Calculated properties

When monoclinic AlSc2YN4 (space group Cm, No. 8) (ε_biax = -1.5% in the (100) plane) is calculated with PET-OMAD-S (machine-learned potential), the atomic volume is 11.1 A^3/atom. We ran r2SCAN on orthorhombic Sn2CuAg5 (space group Pmm2, No. 25) (under uniaxial strain of -3% in the [100] direction) and found that its atomic volume is 18.0 A^3/atom. We ran SevenNet-0 (machine-learned potential) on tetragonal MgPdSr2O4 (space group P4/mmm, No. 123) and found that its atomic volume is 18.2 A^3/atom. When orthorhombic AlInPSb (space group Pmm2, No. 25) (under 0.5 GPa) is calculated with PET-OMat-S (machine-learned potential), the atomic volume is 22.2 A^3/atom.